Calculated properties

| crystal | symmetry | method | result |
|---|---|---|---|
| Ba₂Sr(AsO₄)₂ | R3̄m | DFT-r2SCAN | per-atom electron population of the occupied O(2p) states 5.1; occupied O 2p band centre relative to the VBM -1.65 eV |
| W₂O₅ (tungsten pentoxide) | P2/m | r2SCAN+U | per-atom electron population of the occupied W(5d) states 3.3; barycentre of the filled part of the W 5d band referenced to the Fermi energy -5.95 eV; per-atom electron population of the occupied O(2p) states 4.9; barycentre of the filled part of the O 2p band referenced to the Fermi energy -5.73 eV |
| LaIn₃ | Pm3̄m | DFT-r2SCAN | per-atom electron population of the occupied La(5d) states 2.5; barycentre of the filled part of the La 5d band referenced to the Fermi energy -2.02 eV; per-atom electron population of the occupied La(4f) states 0.1; barycentre of the filled part of the La 4f band referenced to the Fermi energy -1.12 eV; per-atom electron population of the occupied In(5s) states 1.2; barycentre of the filled part of the In 5s band referenced to the Fermi energy -5.08 eV |
| Ba2GdTaO6 | C2/m | DFT-r2SCAN | per-atom electron population of the occupied Ta(5d) states 2.4; occupied Ta 5d band centre relative to the VBM -3.23 eV; per-atom electron population of the occupied O(2p) states 5.1; occupied O 2p band centre relative to the VBM -1.75 eV |
| Sc₅Ga₂As | Amm2 | DFT-r2SCAN | per-atom electron population of the occupied Sc(3d) states 1.8; barycentre of the filled part of the Sc 3d band referenced to the Fermi energy -1.44 eV; per-atom electron population of the occupied Ga(4s) states 1.3; barycentre of the filled part of the Ga 4s band referenced to the Fermi energy -6.22 eV; per-atom electron population of the occupied Ga(4p) states 2.8; barycentre of the filled part of the Ga 4p band referenced to the Fermi energy -1.60 eV |
| ZnMnGa₄Se₈ | C2 | r2SCAN+rVV10 | per-atom electron population of the occupied Zn(3d) states 10; occupied Zn 3d band centre relative to the VBM -6.46 eV; per-atom electron population of the occupied Mn(3d) states 5.3; occupied Mn 3d band centre relative to the VBM -2.52 eV; per-atom electron population of the occupied Ga(4s) states 1.0; occupied Ga 4s band centre relative to the VBM -7.15 eV |
| Ba₂TiPoO₆ | Fm3̄m | DFT-r2SCAN | per-atom electron population of the occupied O(2p) states 5.1; occupied O 2p band centre relative to the VBM -2.82 eV |
| Ba3InSn2O9 | P-3m1 | DFT-r2SCAN | per-atom electron population of the occupied Ba(5p) states 5.9; barycentre of the filled part of the Ba 5p band referenced to the Fermi energy -10.29 eV; per-atom electron population of the occupied In(5s) states 0.5; barycentre of the filled part of the In 5s band referenced to the Fermi energy -5.42 eV; per-atom electron population of the occupied In(5p) states 0.7; barycentre of the filled part of the In 5p band referenced to the Fermi energy -3.11 eV |